Calculated properties

Within GGA-PBEsol, MgRh2ZnGa2 [P-3m1] is found to have a density of electronic states g(E) within roughly 0.4 eV on either side of the Fermi level of 0.400 states/eV per atom.
Within r²SCAN, Ta-site Nb in Mo3TaW5 [P-1, #2] (1 in 4) is found to have a density of electronic states g(E) within roughly 0.4 eV on either side of the Fermi level of 0.417 states/eV per atom.
Within GGA-PBEsol, Ti4TaC4 [I4/m] is found to have a density of electronic states g(E) within roughly 0.4 eV on either side of the Fermi level of 0.363 states/eV per atom.
Within rev-vdW-DF2, Ga2Se4Zn [Cm, #8] is found to have a density of electronic states g(E) within roughly 0.4 eV on either side of the Fermi level of 0.129 states/eV per atom.
Within HISS, Au-site Zn in Ag5AuY6 [P2/m, #10] (1 in 4) is found to have a density of electronic states g(E) within roughly 0.4 eV on either side of the Fermi level of 0.523 states/eV per atom.
Ag-site Pd (site 1 of 2) in AgBa2 [P31m, #157] (1 in 9) was studied in r²SCAN, where its density of electronic states g(E) within roughly 0.4 eV on either side of the Fermi level equals 1.069 states/eV per atom.
Within r2SCAN+D3(BJ), Hf-site In (next to 3 Se and 3 Te) in Hf2Se4SnTe2 [P3m1, #156] (1 in 8) is found to have a density of electronic states g(E) within roughly 0.4 eV on either side of the Fermi level of 0.182 states/eV per atom.
SrCoIrGe2 [F222] was studied in r²SCAN, where its density of electronic states g(E) within roughly 0.4 eV on either side of the Fermi level equals 0.364 states/eV per atom.
PSe3Te4Y8 [R-3m, #166] was studied in DFT-LDA, where its density of electronic states g(E) within roughly 0.4 eV on either side of the Fermi level equals 0.393 states/eV per atom.
N5V2W3 [P-6m2, #187] was studied in MVS, where its density of electronic states g(E) within roughly 0.4 eV on either side of the Fermi level equals 0.389 states/eV per atom.
Within HSE, Sn-site Bi in Ag3La4Sn [I4/mmm, #139] (1 in 4) is found to have a density of electronic states g(E) within roughly 0.4 eV on either side of the Fermi level of 0.818 states/eV per atom.
A neutral S-on-P antisite in NiPS [Pca21] (24-atom cell) was studied in GGA-PBEsol, where its density of electronic states g(E) within roughly 0.4 eV on either side of the Fermi level equals 0.571 states/eV per atom.
Mg-site Ca (next to 2 Bi and 10 Mg) in BiMg14Mn [P-6m2, #187] (1 in 42) was studied in HSE, where its density of electronic states g(E) within roughly 0.4 eV on either side of the Fermi level equals 0.385 states/eV per atom, its DOS spin polarization near EF equals -11.37 %, its net magnetic moment of the simulation cell (spin only) equals 13.67 μ_B and its largest on-site spin moment equals 4.651 μ_B.
Ni-site Ge (next to 8 Fe and 4 Mn) in Fe6Mn3Ni2Pd [P4mm, #99] (1 in 8) was studied in GGA-PBEsol (remark: doubtful), where its density of electronic states g(E) within roughly 0.4 eV on either side of the Fermi level equals 1.158 states/eV per atom.
A neutral Ba vacancy defect (site 2 of 2) in Ba3Fe2O9Y [P-3m1, #164] (30-atom cell) was studied in GGA-PBEsol, where its density of electronic states g(E) within roughly 0.4 eV on either side of the Fermi level equals 0.260 states/eV per atom, its DOS spin polarization near EF equals -43.08 %, its net magnetic moment of the simulation cell (spin only) equals 12 μ_B and its largest on-site spin moment equals 2.165 μ_B.
Within r²SCAN, In-site Ge (site 1 of 3) in In6Ir [P4/mmm, #123] (1 in 24) is found to have a density of electronic states g(E) within roughly 0.4 eV on either side of the Fermi level of 0.392 states/eV per atom.